DFT results

With r2SCAN+rVV10, we obtain for SmGaTe₂ [#166] a mass density of 6.26 g/cc and a formation energy ΔE_cp relative to the most competing phases of 106 meV/atom. With r2SCAN, we obtain for Ti₃Ir₃Al₂ [#160] an atomic volume of 14.6 Å³ per atom. Calculations on Fe₄Al₃ [#139] with r2SCAN yield a bulk modulus of 141 GPa. Calculations on interstitial Ba in Ba2CaBi2 [Cmc21] with the study of a defect in DD-RSH-CAM (with r2SCAN+rVV10's lattice and size correction) yield a depth of the deepest CTL from the closest band edge (DD-RSH-CAM functional) of 0.16 eV. With r2SCAN+U, we obtain for CaLaMnNbO₆ [#7] a mass density of 5.48 g/cc and a formation energy ΔE_cp relative to the most competing phases of -14 meV/atom. With r2SCAN, we obtain for the (211) surface of Co3Pt [Pm-3m] a surface energy of 2.34 J m-2. With r2SCAN, we obtain for Ti₈C₄N [#166] a mass density of 4.68 g/cc, a formation energy ΔE_cp relative to the most competing phases of 15 meV/atom, a cohesive energy (E_coh) of 6.61 eV atom⁻¹ and a DOS at the Fermi level of 0.39 per eV per atom. With r2SCAN, we obtain for the LaAl₃O₆(101̄) surface [#15] an ionisation energy of 6.86 eV. Calculations on the CdSnSbP(010) surface [#9] with HSE06, as a correction to r2SCAN+rVV10 yield an ionization energy (HSE06) of 5.03 eV and a depth of the HSE06 conduction band minimum below the vacuum level of 4.24 eV. With r2SCAN, we obtain for Ti₂VMo₂ [#139] a mass density of 7.21 g/cc, a formation energy ΔE_cp relative to the most competing phases of 75 meV/atom, a cohesive energy (E_coh) of 5.09 eV atom⁻¹ and a DOS at the Fermi level of 1.18 per eV per atom. Calculations on Ta₃WMoAs₄ [#8] with r2SCAN yield a formation energy of -0.45 eV atom⁻¹. With r2SCAN, we obtain for U3Co2Ni4 [Cmcm] (remark: the magnetic order is undecided) a highest magnetic moment on any atom of 1.45 Bohr magnetons, a saturation magnetisation μ_0M_s of 0.00 T, a magnitude of the spin polarisation of the Fermi-level density of states of 0.00 % and a lowest energy among non-FM spin configurations, referenced to FM of -25 meV per magnetic atom. Calculations on As3TeSe2 [P-3m1] with r2SCAN+D4 yield a bulk modulus of 38 GPa. With r2SCAN, we obtain for Al5C3N [P63/mmc] a mass density of 3.08 g/cc, a formation energy ΔE_cp relative to the most competing phases of 47 meV/atom and a cohesive energy (E_coh) of 5.55 eV atom⁻¹. In experiments on Al5C3N (P63mc), the density is 3.039 g/cm³ (X-ray density, X-ray diffraction). With r2SCAN, we obtain for ZrSiO₄ [#216] a bulk modulus of 110 GPa. Experiment gives ZrSiO4 (zircon, I41/amd) a bulk modulus of 227 GPa. With r2SCAN, we obtain for melilite-type Nd₂Be₂SiO₇ a formation energy of -3.38 eV atom⁻¹.